ordered Sc0.25In0.5Al0.25N in P-42m, tetragonal, Si_{Al} defect, 1 in every 4 substituted | PBE | unit-cell edge length a: 4.871 Å | c-axis lattice parameter: 4.761 Å | average distance from the dopant site to its 4 nearest neighbors: 1.799 Å | change in average atomic volume: -0.286 %
As2GaIn2Sb in P3m1, trigonal, V_{In}⁰ defect (site 4 of 4), 36-atom host supercell | PBEsol | mean outward relaxation of the nearest neighbours around the defect: -0.537 Å | largest host-atom relaxation distance: 0.623 Å